Simulation summary

According to PBE+D3(BJ), ordered In0.4Ga0.2Al0.4As (R3m) has a reciprocal of the direction-averaged inverse hole effective mass of 0.104 m₀.
According to PET-OMAD-S (machine-learned potential), a neutral aluminum monovacancy (V_Al) in Al2Hf4CN (P-3m1) (32-atom supercell, referenced to the pure elements) has a ΔE_f of 2.53 eV.
According to DFT-LDA, wurtzite MgSe (P63mc) has a C44 of 13.93 GPa, a Poisson's ratio (Voigt–Reuss–Hill average) of 0.367, a speed of sound (longitudinal, polycrystalline) of 4.571 km s⁻¹, a polycrystalline transverse sound velocity of 2.095 km s⁻¹ and a Θ_D (elastic) of 237.5 K.
According to r2SCAN meta-GGA, the (11-20) surface of CaFCl (P63/mmc) (3.9 Å film) has a mean NN distance of 2.375 Å, a film thickness (nucleus to nucleus) of 2.482 Å and a shortest nearest-neighbor distance of 2.130 Å.
At the MACE-MPA-0 (machine-learned potential) level, PdPtSi (I-4m2) (remark: doubtful) shows a bulk modulus B_0 of 165 GPa.
According to HSE06@PBE, an arsenic atom occupying an oxygen lattice site (As_O) (site 2 of 3) in orthorhombic tridymite (SiO2) (C222_1) (4.17% As-doped) has a calculated largest eigenvalue gap in the neighborhood of the Fermi level of 2.492 eV, a calculated HOMO-LUMO gap of 2.410 eV, a net spin magnetization integrated over the cell of 1 μB and a maximum atom-resolved spin moment of 0.321 μB. Measurements on undoped SiO2 (phase not stated) find a band gap of 9.0 eV (300 K).
According to SevenNet-0 (machine-learned potential), TiWMoNi (F-43m) (remark: without LO-TO splitting) has an ω_max(Γ) of 192 cm^-1.
At the GGA-PBEsol level, a neutral Fe vacancy (site 3 of 3) in Ba3TiFe2O9 (P-3m1) (30-atom cell, from the pure elements) shows a ΔE_f of 4.18 eV.
At the MACE-MPA-0 (machine-learned potential) level, vacancy-ordered double perovskite SnRb2Br6 shows a cell volume per atom of 37.4 A^3/atom.
At the GGA-PBEsol level, the (100) face of AlIn2Cu3O6 (C2/m) (14.1 Å thick) shows a specific surface energy of 1.79 J m⁻².
According to GGA-PBEsol, the (10-10) face of AlInO3 (P6_3/mmc) (11.3 Å thick) has an ionisation energy of 5.63 eV.
According to DFT-LDA, a chlorine atom occupying a carbon lattice site (Cl_C) (site 5 of 5) in ZrHfAl4C5 (Cm) (substituted fraction x = 1/15) (remark: doubtful: it includes the strain energy of another functional's geometry) has an energy of substitution of -1.13 eV.
At the EAM (force field) level, the (11-20) face of AlAg (R-3m) (5.9 Å thick) shows a specific surface energy of 1.12 J m⁻².
At the GGA-PBEsol level, a sodium atom occupying a lithium lattice site (Na_Li) in rocksalt LiF (substituted fraction x = 1/16) shows a unit-cell edge length a of 4.052 Å, an average nearest-neighbor distance at the 6-coordinate dopant site of 2.140 Å and a volume change per atom of 3.779 %.
According to GGA-PBEsol, the (110) face of Al (Fm-3m) (4.3 Å thick) (remark: doubtful) has a mean density of states in a window of roughly ±0.2 eV centred on E_F of 0.469 states/eV per atom.
According to GGA-PBEsol, the (001) surface of ε-FeSi (P213) (8.8 Å film) (remark: doubtful) has a mean NN distance of 2.272 Å, a film thickness (nucleus to nucleus) of 7.331 Å and a shortest nearest-neighbor distance of 2.247 Å.